Calculated properties

| Compound | Space group | Case | Functional | Remark | Result |
|---|---|---|---|---|---|
| rearranged form of amorphous HfO2 with F, then modified (added HF: 5.0 per nm²) | - | recoil ejection of H from the surface, H recoil perpendicular to and away from the surface, site 2.36 Å below the outermost atom, 1 H–F surface bond, cell area 1.19 nm², 0 K | DFT (r2SCAN) | a learned potential made the glass; on a coarse k-mesh that may miss the band edges | calculated pre-kick E_gap of the slab 4.46 eV |
| GaN (gallium mononitride) | - | strontium replacing gallium, charge +1, spin 1, about Cs symmetry, nucleus: Ga with 4 N at 1.91 to 1.99 Å, 1.99 Å from the atom with the most spin, mean of 2 alike | hybrid DFT (HSE06) | the isotropic part lacks core polarization | gallium-69 contact hyperfine constant -36.4 MHz; b(⁶⁹Ga) (axial hf term, A∥ = a + 2b) -1.14 MHz |
| freestanding (100)-oriented tetragonal Hf0.5Zr0.5O2 (P42/nmc) thin film with a thickness of 8 cation layers | - | indexed with a = 3.6 Å, b = 3.6 Å, c = 5.2 Å, alternating Hf/Zr layers, coverage of 5 H2O per 37 Å² surface cell on each side | r2SCAN+rVV10 | not checked against measurements; it may have no barrier to the lower form; only metastable | eff. coordination no., cation layer 1 from the surface, avg. of both faces 6.2; eff. coordination no., cation layer 2 from the surface, avg. of both faces 6.8; eff. coordination no., cation layer 3 from the surface, avg. of both faces 6.7; eff. coordination no., cation layer 4 from the surface, avg. of both faces 6.7 |
| loss of one H atom from adsorbed CH2N to the Co/Si-terminated CoSi2(110) surface, leaving HCN* and H* | - | - | rev-vdW-DF2 | not checked against measurements | reaction energy E_rxn, non-interacting separate adsorbates 0.41 eV |
| AlN (aluminium nitride) | - | hafnium–boron defect pair (Hf_Al–B_Al), charge 0, spin 1/2, about C1 symmetry, nucleus: Al with 4 N at 1.87 to 1.89 Å, 3.06 Å from the atom with the most spin | hybrid DFT (HSE06) | the isotropic part lacks core polarization | isotropic ²⁷Al HFCC 35.4 MHz; b(²⁷Al) = (A∥ − A_iso)/2 -0.33 MHz |
| α-cristobalite SiO2(101) with 4.9 Q³ silanols/nm² | - | C atom (in C8H24N4O3Ta; bonded to 3 H and N; one of 7 alike) of the adsorbed product of the step O-Ta(NMe2)4* + O3 → O-Ta(NMe2)3(NMeCH2-OOOH)* (earlier: Ta(NMe2)5 binds at O-H and loses NMe2 as HNMe2), surface coverage 0.61 nm⁻² | r2SCAN+rVV10 | the product may have lower forms | min. C-H bond distance 1.09 Å; max. C-H bond distance 1.10 Å; carbon–nitrogen bond length 1.46 Å; height h above the top non-H atom of the adsorbate-free slab 3.4 Å |
| h-boron nitride | - | vacancy–silicon defect pair (v_B–Si_B), at the measured lattice, charge -3, spin 1/2, about C1 symmetry, nucleus: N with 2 B at 1.44 to 1.57 Å and 1 Si at 1.69 Å, part of the defect, 1.69 Å from the atom with the most spin | hybrid DFT (HSE06) | - | spin-up minus spin-down p occupation in the atom's PAW sphere 0.051 electrons |
| Ge(100)-(2×1), with one H on each dimer atom | - | reaction Ge-H* + SiH2Cl2 → Ge-Cl* + SiH3Cl (ligand's swap with surface hydrogen), 1.28 nm² cell | ωB97M-V//r2SCAN+rVV10 | not checked against measurements | transition-state energy relative to the adsorbed state 1.51 eV; transition state energy with respect to the isolated reactants 1.15 eV; reverse reaction barrier relative to the adsorbed product state 1.30 eV; max(Ej − Ei) over all states i and later states j of the reaction path, including the desorbed state 1.51 eV |
| adsorbate-free Ir(111) | - | C atom (bonded to O and 2 C, and to Ir of the surface; C-O 1.44 Å, C-C 1.50 to 1.51 Å, C-surface Ir 2.18 Å; one of 2 alike) of intact adsorbed Ir(acac)3, surface coverage 0.63 nm⁻² | PBEsol ΔSCF on r2SCAN+rVV10 geometries | not checked against measurements | core-level C 1s binding-energy shift (relative to C bonded to O and 2 C in gaseous Ir(acac)3, after adding the adsorbate-free surface's work function) -0.51 eV |
| the gas-phase protolysis W(NH2)3F3 + NH3 → W(NH2)4F2 + HF | - | - | ωB97X-D3(BJ) | - | ΔS of reaction at 1 bar and 298 K -2.8 J/(mol K); zero-point energy difference (products minus reactants) -4.3 kJ mol⁻¹ |
| SiCl2SiCl3(ads) → SiCl3(ads) + SiCl2(ads) on HfSi(210) (Si termination, cell axes b < c < a) | - | - | RPBE//rev-vdW-DF2 | not checked against measurements | reaction energy E_rxn, non-interacting separate adsorbates -0.47 eV |
| bixbyite-phase In2O3(111) after hydroxylation, with 3.4 OH/nm² in bridging positions | - | surface In atom (bonded to 5 O, and to Cl of the adsorbate; 1.3 Å below the adsorbate-free surface's top heavy atom) beside reacted HCl (split into Cl (on In) and H (on O)), surface coverage 0.56 nm⁻² | PBEsol ΔSCF on r2SCAN+rVV10 geometries | its lab check passed, but had no case like this; other products may be lower | In 3d5/2 chemical shift referenced to the substrate's own In 3d5/2 line 0.52 eV |
| GaAs (gallium monoarsenide) | - | tin–nitrogen defect pair (Sn_Ga–N_As), charge 0, spin 1/2, about C3v symmetry, nucleus: Ga with 4 As at 2.45 to 2.47 Å, 5.95 Å from the atom with the most spin, mean of 3 alike | hybrid DFT (HSE06) | the isotropic part lacks core polarization | gallium-69 hyperfine parameter along the principal axis of weakest coupling 30.4 MHz; gallium-69 hyperfine parameter along the principal axis of second-strongest coupling 30.5 MHz; ⁶⁹Ga A-tensor eigenvalue of largest magnitude 33.5 MHz |
| gas-phase reaction IrF6 + H2O2 → Ir(OOH)F5 + HF | - | - | PBE0-D3(BJ) on a saddle from the learned potential OrbMol-v2 | not checked against measurements; DFT didn't confirm this saddle; strong spin-orbit coupling is left out | relative electronic energy of the doublet TS (separated reactants = 0) 98.1 kJ mol⁻¹ |
| ZrAl | Cmcm | interstitial N next to a vacancy of Al, in a hole beside the vacant site | LAK + defect scattering theory | not checked against measurements | isotropic average of the dilute-limit defect resistivity per at.% 32.1 μΩ cm per at.% |
| ZrB2 (zirconium boride) | P6/mmm, hexagonal | vacancy-mediated migration of gallium, Zr-site species + V_Zr pair, chemical-potential range cut off by elemental precipitation or spontaneous vacancies, stability against other compounds not imposed | DFT (r2SCAN) | this method missed its lab check; may not be converged with the cell's size; diffusion in real samples may be far faster | Q with thermal equilibrium vacancies (Zr-rich limit) 9.44 eV; Q with thermal equilibrium vacancies (B-rich limit) 6.24 eV |
| additional Fe atom in carbon-doped oxide (SiCOH) with one methyl per Si atom | - | charge state q = +1, arithmetic mean over cells | r2SCAN+rVV10 on r2SCAN geometries | not checked against measurements; the glass is a bond-switching model | ΔE‡ for 10 Å migration from the lowest-energy site 0.99 eV |
| Rh_i in amorphous GeSe2 | - | charge state q = +3, electron chemical potential at midgap, average over the cells' most stable sites | HSE06 on r2SCAN geometries | not checked against measurements; a learned potential made the glass; the guest binds to a flaw of the glass in some cells; the glass settled further in some cells | solution energy relative to a free Rh atom -2.61 eV |
| amorphous In-Zn oxide (In:Zn = 1:5) | - | O atom (bonded to 4 Zn; 3.73 Å from the defect) at interstitial H (charge -1; as H on metal; nearest metals In at 1.8 Å, Zn at 2.7 Å, In at 2.8 Å, Zn at 2.9 Å and Zn at 2.9 Å) | HSE06 on r2SCAN geometries | such values missed their lab check; a learned potential made the glass; usually not the lowest form at this charge; includes a lasting rearrangement of the glass | electric quadrupole coupling constant C_Q of the O-17 nucleus 2.21 MHz |
| amorphous In-Ga-Zn oxide (In:Ga:Zn = 2:3:1) | - | Ga atom (with a share of the trapped electrons; neighbours O at 1.87, 1.90 and 1.94 Å; nearest metal Ga at 2.44 Å; 1.76 Å from the defect) at an O vacancy (charge 0; the missing O was bonded to 1 In and 2 Ga; nearest metals Ga at 1.7 Å, Ga at 1.8 Å, In at 2.6 Å, In at 3.2 Å and Zn at 3.5 Å) | DFT (r2SCAN) | such values missed their lab check; a learned potential made the glass | NQCC C_Q for Ga-71 -23.4 MHz; asymmetry parameter η of the electric field gradient tensor 0.79 |
| alpha-aluminum(III) oxide | R-3c, rhombohedral | zinc–carbon defect pair (Zn_Al–C_Al), charge +3, spin 3/2, about C3 symmetry, nucleus: Zn with 3 O at 1.88 Å, part of the defect, 5.19 Å from the atom with the most spin | DD-PBE0 on HSE06 geometries | a state with opposed spins is lower; the ground state is unsure; the isotropic part lacks core polarization | a_iso(⁶⁷Zn) 0.02 MHz; b(⁶⁷Zn) (hyperfine convention A∥ = a + 2b) 0.03 MHz |
| InAs(110) surface without adsorbates | - | reaction AsH3(g) → AsH2* + H* (dissociative adsorption; AsH2 goes to the In atom and H to the As atom) at two bonded surface atoms (bare In and bare As), 1.57 nm² slab cell | ωB97M-V//r2SCAN+rVV10 | r2SCAN+rVV10 missed its lab check on barriers | transition-state energy relative to the adsorbed state 1.52 eV; transition state energy with respect to the isolated reactants 0.90 eV; activation energy for the back reaction 1.62 eV |
| reaction Pt(CH2CHCH2)2* → Pt(CH2CHCH2)* + CH2CHCH2* on Si-terminated PtSi(011) (axes b < a < c) precovered with 3.8 CH2CHCH2 per nm² | - | simulation cell of 1.58 nm² in the surface plane | r2SCAN+rVV10//rev-vdW-DF2 | the same calculation in rev-vdW-DF2 missed its lab check on clean surfaces' barriers; the layer rearranges into a higher form than its reference, and a lower one may exist; no saddle, and the path may rise further | E_max(proposed path) − E(adsorbed reactant) 0.52 eV |
| Pd grain-boundary diffusion in the Σ = 11 (113)[1-10] symmetric tilt GB of FCC Rh | - | - | RPBE | the same calculation in r2SCAN missed its lab check | Em of the substitutional Pd–Rh vacancy pair along [1-10] 0.93 eV; Em of the substitutional Pd–Rh vacancy pair along [33-2] 1.77 eV |
| an O vacancy near the interface of GeO2 on Ge(001) | - | 0.4 Å into the amorphous GeO2 from interface 1 | HISS | one site in one model; a metastable level in HSE06; the same calculation in HSE06 missed its lab check | thermodynamic transition level ε(-1/-2) relative to the Ge valence band maximum 0.70 eV |
| non-crystalline SnO2 | - | one Ne atom | transition-state theory on rev-vdW-DF2 on r2SCAN+rVV10 geometries | not checked against measurements; a learned potential made the glass; uncertain by an order of magnitude or more; a real film may be far more permeable | log10 permeability in mol/(m s Pa) at 25 °C (dilute-gas limit, median of 5 cells) -64.2; log10 permeability in mol/(m s Pa) at 200 °C (dilute-gas limit, median of 5 cells) -45.6; log10 permeability in mol/(m s Pa) at 400 °C (dilute-gas limit, median of 5 cells) -36.2 |
| P diffusion along the coincidence-site-lattice interface between Rh(111) and β-Si3N4(0001) | - | 25:3 surface unit cells, twist angle 30°, in-plane strain in Si3N4 of 2% and 2% | RPBE | the same calculation in r2SCAN missed its lab check; an idealized interface | diffusion activation energy along [-101], including any defect formation 1.80 eV; diffusion activation energy along [1-21], including any defect formation 1.80 eV; activation energy in the easiest direction minus the bulk value -0.10 eV; Qgb − Qv + E_seg (minimum over directions, E_seg < 0 for segregation) -1.85 eV |
| short-circuited TiN(111)/Hf0.5Zr0.5O2(001)/TiN(111) capacitor with a polar Pca2_1 film and Ti-terminated electrodes | - | 8 cation planes thick, ordered alloy, rock-salt TiN strained to fit the film, abrupt single-domain model, polarization counted from cubic fluorite, with 1 O removed for each outermost cation at its top interface, polarized away from the top interface | PBEsol on r2SCAN+rVV10 geometries | not checked against measurements; the film became distorted at an interface | Ez in the film (+z along the out-of-plane polarization) -3.5 MV/cm |
| adsorbate-free Ta(110) | - | reaction NMe2* + H* → HNMe2 (ligand's removal by adsorbed hydrogen; following HNMe2 → NMe2* + H*), 1.23 nm² slab cell | r2SCAN+rVV10 | - | ZPE correction to the barrier -0.03 eV; ΔE_ZPE of the reaction, with the products at infinite separation 0.14 eV |
| RuTi | Pm-3m | dissolved Zr, rich limits set by the pure elements or spontaneous vacancies, ignoring other compounds | PBEsol on r2SCAN geometries | the same calculation in r2SCAN missed its lab check; this route is in doubt | Ru-rich equilibrium activation enthalpy of diffusion via V_Ti, with its most stable site as the zero of energy 4.64 eV; activation energy for Ti-vacancy-mediated diffusion at equilibrium under Ti-rich conditions, referenced to the most stable site 6.15 eV |
| ordered Mg0.5Zn0.5O | Pmc21, orthorhombic | gallium replacing magnesium, atomically ordered alloy | DD-RSH-CAM + a hydrogenic model with r2SCAN's band mass | the host's gap may be too wide; this method missed its lab check | trap level Et − Ev (+1/0) 5.65 eV; trap depth Ec − Et (+1/0) 0.08 eV |
| MoP (molybdenum monophosphide) | P-6m2, hexagonal | bismuth replacing molybdenum | DFT (r2SCAN) | not checked against measurements | dissolution energy of Bi with elemental bulk Bi and Mo as reference states 6.19 eV |